Simulation summary

clean (1̄11) facet of m-HfO₂, reaction Hf(Me2amd)* + H(Me2amd)(g) → Hf(Me2amd)2* + H* (on O) (Me2amd = N,N'-dimethylacetamidinate) at a top Hf atom (originally bonded to 6 O), 1.31 nm² cell by r²SCAN+rVV10 (remark: not checked against measurements; a state may be metastable) => reaction energy for uptake of the ligand -0.97 eV